Computed values

1. C40 NbSi2(0001) / 4 atomic planes of hcp Ru(0001) / C40 NbSi2(0001) junction, ordered bottom → top, 1:3:1 lateral supercell, strained ≤1.6%, close-packed directions in parallel: PBEsol (remark: the same calculation in r2SCAN missed its lab check; an idealized interface) interfacial work of adhesion between Ru and the overlying NbSi$_{2}$ 5.27 J/m2
2. the reaction acac* → CH3C(O)CC(CH3)O* + H* on Mo(110), acac: acetylacetonate: RPBE//rev-vdW-DF2 (remark: not checked against measurements) reaction energy with each species adsorbed separately -0.58 eV
3. reactant complex (RC) for the insertion reaction HfI$_{4}$ + SiCl$_{2}$ → Hf(SiCl$_{2}$I)I$_{3}$ in the gas phase, spin singlet: ωB97M-V//ωB97X-D3(BJ) (remark: not checked against measurements) enthalpy change from the free reactants at 298 K -36.4 kJ mol⁻¹
4. silicon-I, Nb substitutional (Nb$_{\mathrm{Si}}$), total magnetization (μB): 0 for q = +1, 1 for q = 0: DD-r²SCAN (remark: other motions may carry the capture; one vibration describes it poorly; such barriers missed their lab check, and real ones can be far lower) E$_{b}$ (Marcus), electron capture, q = +1 0.20 eV